DD-PBE0 on HSE06 geometries predicts that the W–vacancy complex (W_{Hf}–Vac_{Hf}) in monoclinic HfO2 (charge -3, spin 1/2, about C1 symmetry, nucleus: Hf with 7 O at 1.92 to 2.32 Å, 3.98 Å from the atom with the most spin) (remark: hardly checked against measurements for such a metal; the isotropic part lacks core polarization) has a ¹⁷⁷Hf Fermi contact hyperfine interaction of 4.76 MHz and a ¹⁷⁷Hf anisotropic hyperfine parameter b (A∥ = a + 2b) of 0.36 MHz.